Simulation summary

Si hopping along Si⁰-Si²⁺-O at a Si(001)/SiO2 interface, model A (entry 35: Si-Si 2.37 Å, Si-O-Si 142°) by HSE06 (VASP, on relaxed structures) → formation energy relative to the atom in crystalline Si 4.22 eV